Calculated properties

BaYCuTe3 (space group Cmcm) by HSE06 => least vertical distance from the electrons' band to the next, near its edge, in HSE06, up to 5 eV 0.49 eV, greater of the two carriers' density-of-states masses in HSE06 0.508 mₑ